Simulation summary

Compound, Space group, System, Functional, Remark, Formation enthalpy [eV]
ordered Ga0.5In0.5As0.5Sb0.5, "R3m, No. 160", "neutral arsenic vacancy defect (Vac_As), 28-atom supercell, referenced to the pure elements", PBEsol, doubtful: it includes the strain energy of another functional's geometry, 2.73